Simulation summary

BaAgCu (P-6m2)
functional: vdW-DF2
N(E) within ~0.2 eV of EF: 0.389 states/eV per atom
⟨vF⟩: 5.859 10⁵ m/s